First-principles data

Calculations on cubic potassium sodium protactinium oxide KNa₃Pa₄O₁₂ (Im3̄) with DFT (r2SCAN) yield a r2SCAN gap without the coupling of 3.44 eV.
With DFT (r2SCAN), we obtain for trigonal strontium magnesium palladium silicide SrMgPd₂Si₂ (P3̄m1) a bulk modulus of 82 GPa.
With r2SCAN+rVV10, we obtain for monoclinic Y₆Bi₃SbSe₂ (C2/m) a reflectance (450 nm) of 39 %, a reflectance (550 nm) of 35 %, a reflectance (633 nm) of 35 % and a reflectance (650 nm) of 34 %.
With DFT (r2SCAN), we obtain for tetragonal Y-Ru-Zn compound Y₅RuZn₄ (P4/mmm) a reflectance (450 nm) of 46 %, a reflectance (550 nm) of 48 %, a reflectance (633 nm) of 51 % and a reflectance (650 nm) of 51 %.